Computed values

rhombohedral CdRuSrH6 in R3m, No. 160 by GGA-PBEsol (remark: without LO-TO splitting) => ω_max(Γ) 1854 cm-1
trigonal NiCrSe2 in P-31m, No. 162 by r²SCAN (remark: not the ground state; doubtful) => net spin moment 1.01 μ_B/atom
rhombohedral CdGe2As2 in R-3m, No. 166 by HSE12s => calculated band gap 0.00 eV
tetragonal GaAgPt2 in P4/mmm, No. 123 by WC => ΔHf -0.40 eV/atom
L12 TiIr3 in Pm-3m, +2% biaxial strain in the (001) plane by HSE => lowest optical phonon frequency at Γ (imaginary shown as negative) 122.4 cm-1
Al3AsSb2 in P3m1, at 1 GPa by PET-OMAD-S (machine-learned potential) => mean phonon thermal conductivity κph at a temperature of 300 K 26.90 W/(m·K), κ_lat ⊥ c at 300 K 28.64 W/(m·K), phonon thermal conductivity along the c-axis at 300 K 23.42 W/(m·K), isotropic average of the lattice thermal conductivity tensor at 300 K in the absence of isotopic disorder 27.27 W/(m·K)
AuInSn2 in P4mm by GGA-PBEsol (remark: without LO-TO splitting) => ω_max(Γ) 113 cm-1
Ag4TeSe in P21 by GGA-PBEsol => V/N 20.6 Å³/atom
tetragonal AlIr2VY in I-4m2, No. 119 by r2SCAN+rVV10 => ΔHf -0.79 eV/atom
hexagonal ZnAgHf in P-6m2, No. 187 by r²SCAN => density of electronic states g(E) within roughly 0.2 eV on either side of the Fermi level 0.539 states/eV per atom, mean magnitude of the group velocity on the Fermi surface 5.087 10⁵ m/s
rhombohedral GaCoF6 in R-3, No. 148 by GGA-PBEsol => V/N 11.9 Å³/atom
AlB2P2Sb in P3m1 by HISS => lowest optical phonon frequency at Γ (imaginary shown as negative) 107.9 cm-1
antifluorite magnesium methanide, (001)-plane biaxial strain: -1.5% by r²SCAN (remark: without LO-TO splitting) => ω_max(Γ) 440 cm-1
InGaPSb in P21/m by PET-OMat-S (machine-learned potential) => ΔHf 0.02 eV/atom
LaLuO3 in P-6m2 by LDA => average high-frequency dielectric constant 3.746, orientationally averaged refractive index in the long-wavelength limit 1.935, birefringence Δn (ne − no) 0.281
Sn4O5 in I4/m by GGA-PBEsol (remark: without LO-TO splitting) => ω_max(Γ) 376 cm-1
tetragonal CuSrO2 by PBEsol+DMFT => max. long-lived d moment (PM state) 0.161 Bohr magnetons, maximum equal-time d-shell moment 0.749 Bohr magnetons, quasiparticle mass enhancement 1.581
tetragonal Pd3Hf5 in P4/mmm, No. 123 by vdW-DF-cx => density of electronic states g(E) within roughly 0.2 eV on either side of the Fermi level 0.797 states/eV per atom
orthorhombic vanadium disilicide in Cmcm, No. 63, cell parameters taken from TiSi2 by GGA-PBEsol (remark: without LO-TO splitting) => ω_max(Γ) 402 cm-1
hexagonal Au2Sb in P63/mmc, No. 194 by MACE-MPA-0 (machine-learned potential) => ΔHf 0.01 eV/atom
triclinic Cu2SrSiSSe3 in P1, No. 1 by r²SCAN => CBM effective mass 0.43 m_e
Ga5P4As in I-4m2 by GGA-PBEsol => direction-averaged hole mass mh (harmonic mean) 0.184 m_e, Voigt–Reuss–Hill shear modulus 51.04 GPa, modulus of elasticity (Hill average) 126.8 GPa, C11 159.3 GPa, C12 29.53 GPa
Mg3Hf3NiPd5 in Cmm2, at 4 GPa by HSE12s => calculated band gap 0.00 eV
matlockite-type BaFCl in P4/nmm, +2.4% shear strain between [001] and [110] by r²SCAN => average distance from each atom to its closest neighbor 2.838 Å, shortest center-to-vertex distance in the Cl coordination polyhedron 3.227 Å, largest Cl–ligand distance in the first coordination shell 3.379 Å